Simulation summary

* interstitial O near the interface of monoclinic HfO2(001) on amorphous SiO2, 6.3 Å into the monoclinic HfO2 from interface 1, bonded to 3 Hf + 1 O at charge +2, bonded to 3 Hf at charge -2: r2SCAN (remark: one site in one model; the defect moves or rebonds away from this site; its depth differs with its charge; the same calculation in HSE06 missed its lab check) (0/-2) charge transition level above the VBM of monoclinic HfO₂ 1.45 eV